Calculated properties

At the rev-vdW-DF2 level, the band of the symmetric N-H stretch of weakly hydrogen-bonded NH2 bonded to Si (4 modes per cell) at the reacting site before the step N-H* + HfCl4 → N-HfCl3* + HCl on β-Si3N4(0001) with 6.0 NH2/nm² and 6.0 NH/nm² (cell covering 1.5 square nanometres) (remark: not checked against measurements) shows an infrared intensity (per cell, field normal to the surface) of 0.2 km/mol. At the r2SCAN+rVV10 level, the band of the C-C stretch of CH3 bonded to C (one mode per cell) at the reacting site after the step O-MoCl4* + BEt3 → O-MoEtCl3* + BEt2Cl (earlier: MoCl5 binds at O-H and loses Cl as HCl) on OH-terminated α-cristobalite SiO2(101) with 4.9 single Si-OH groups per nm² (cell covering 1.6 square nanometres) (remark: not checked against measurements; the product may have lower forms) shows an infrared intensity (per cell, field normal to the surface) of 2.3 km/mol. At the DFT-PBEsol level, the band of the Si-O stretch of O bonded to Mo and Si (mixed with the symmetric Mo-O stretch of O bonded to Mo and Si; the higher in wavenumber of 2 such; one mode per cell) at the reacting site after the step O-H* + O-MoO2Cl* → (O)2MoO2* + HCl (earlier: MoO2Cl2 binds at O-H and loses Cl as HCl) on Si(100)-(2×1) with 0.5 ML OH and 0.5 ML H (one of each on every dimer, OH all on one side of the row) (cell covering 1.2 square nanometres) (remark: not checked against measurements; the product may have lower forms) shows an infrared intensity (per cell, field normal to the surface) of 81 km/mol.